DFT results

At the HSE06 hybrid DFT level, Mg2Be2TiN4 in R-3m (remark: with a line 97% as strong at 749 cm⁻¹) shows an ω of the strongest Raman mode in HSE06 of 507 cm-1.
According to HSE06 hybrid DFT, Sr$_2$NiO$_3$ in Immm, #71 has an ω of the strongest Raman mode in HSE06 of 535 cm-1, a dS/dΩ of the strongest Raman line with ω > 50 cm⁻¹ (HSE06) of 131.1 10⁻⁹ per cm and steradian, a HSE06-calculated total Raman efficiency S$_{tot}$ for shifts above 50 cm⁻¹ without LO lines of 190.1 10⁻⁹ per cm and steradian, an area of the most intense Raman band as a percentage of the total spectral area (HSE06) of 69 % and a highest Γ-point phonon frequency without LO–TO splitting (HSE06) of 554 cm-1.
At the HSE06+D3 level, InGeSe$_3$ in R$\bar{3}$, #148 shows an ω of the strongest Raman mode in HSE06 of 164 cm-1, a dS/dΩ of the strongest Raman line with ω > 50 cm⁻¹ (HSE06) of 6582.8 10⁻⁹ per cm and steradian, a HSE06-calculated total Raman efficiency S$_{tot}$ for shifts above 50 cm⁻¹ without LO lines of 11670.0 10⁻⁹ per cm and steradian, an area of the most intense Raman band as a percentage of the total spectral area (HSE06) of 56 % and a highest Γ-point phonon frequency without LO–TO splitting (HSE06) of 332 cm-1.
At the HSE06 hybrid DFT level, CaLa(O$_2$)$_2$F in Cmcm, #63 shows an ω of the strongest Raman mode in HSE06 of 937 cm-1, a dS/dΩ of the strongest Raman line with ω > 50 cm⁻¹ (HSE06) of 85.5 10⁻⁹ per cm and steradian, a HSE06-calculated total Raman efficiency S$_{tot}$ for shifts above 50 cm⁻¹ without LO lines of 227.5 10⁻⁹ per cm and steradian, an area of the most intense Raman band as a percentage of the total spectral area (HSE06) of 38 % and a highest Γ-point phonon frequency without LO–TO splitting (HSE06) of 941 cm-1.
At the HSE06+D3 level, HfCl2 in P63/mmc shows an ω of the strongest Raman mode in HSE06 of 238 cm-1, a dS/dΩ of the strongest Raman line with ω > 50 cm⁻¹ (HSE06) of 1277.8 10⁻⁹ per cm and steradian, a HSE06-calculated total Raman efficiency S$_{tot}$ for shifts above 50 cm⁻¹ without LO lines of 2016.1 10⁻⁹ per cm and steradian, an area of the most intense Raman band as a percentage of the total spectral area (HSE06) of 63 % and a highest Γ-point phonon frequency without LO–TO splitting (HSE06) of 341 cm-1.
According to HSE06 hybrid DFT, Ba$_2$ZnN$_2$ in I4/mmm, #139 has an ω of the strongest Raman mode in HSE06 of 647 cm-1, a dS/dΩ of the strongest Raman line with ω > 50 cm⁻¹ (HSE06) of 1793.3 10⁻⁹ per cm and steradian, a HSE06-calculated total Raman efficiency S$_{tot}$ for shifts above 50 cm⁻¹ without LO lines of 3541.6 10⁻⁹ per cm and steradian, an area of the most intense Raman band as a percentage of the total spectral area (HSE06) of 51 % and a highest Γ-point phonon frequency without LO–TO splitting (HSE06) of 647 cm-1.
According to HSE06 hybrid DFT, BeZr6Cl12 in P-1 (remark: with a line 93% as strong at 214 cm⁻¹) has an ω of the strongest Raman mode in HSE06 of 226 cm-1.
At the HSE06 hybrid DFT level, K$_3$Ni$_2$SbO$_6$ in C2/m, #12 shows an ω of the strongest Raman mode in HSE06 of 625 cm-1, a dS/dΩ of the strongest Raman line with ω > 50 cm⁻¹ (HSE06) of 117.7 10⁻⁹ per cm and steradian, a HSE06-calculated total Raman efficiency S$_{tot}$ for shifts above 50 cm⁻¹ without LO lines of 149.1 10⁻⁹ per cm and steradian, an area of the most intense Raman band as a percentage of the total spectral area (HSE06) of 79 % and a highest Γ-point phonon frequency without LO–TO splitting (HSE06) of 625 cm-1.
At the HSE06 hybrid DFT level, CuPdO2 in Pmna shows an ω of the strongest Raman mode in HSE06 of 680 cm-1, a dS/dΩ of the strongest Raman line with ω > 50 cm⁻¹ (HSE06) of 126.0 10⁻⁹ per cm and steradian, a HSE06-calculated total Raman efficiency S$_{tot}$ for shifts above 50 cm⁻¹ without LO lines of 223.7 10⁻⁹ per cm and steradian, an area of the most intense Raman band as a percentage of the total spectral area (HSE06) of 56 % and a highest Γ-point phonon frequency without LO–TO splitting (HSE06) of 680 cm-1.
At the HSE06 hybrid DFT level, Zn$_4$In$_5$RhV$_2$O$_{18}$ in C2/m, #12 shows an ω of the strongest Raman mode in HSE06 of 869 cm-1 and a HSE06-calculated total Raman efficiency S$_{tot}$ for shifts above 50 cm⁻¹ without LO lines of 957.7 10⁻⁹ per cm and steradian.
At the HSE06+D3 level, CdI2-type TiCl$_2$ shows an ω of the strongest Raman mode in HSE06 of 255 cm-1, a dS/dΩ of the strongest Raman line with ω > 50 cm⁻¹ (HSE06) of 104.3 10⁻⁹ per cm and steradian, a HSE06-calculated total Raman efficiency S$_{tot}$ for shifts above 50 cm⁻¹ without LO lines of 117.9 10⁻⁹ per cm and steradian, an area of the most intense Raman band as a percentage of the total spectral area (HSE06) of 88 % and a highest Γ-point phonon frequency without LO–TO splitting (HSE06) of 301 cm-1.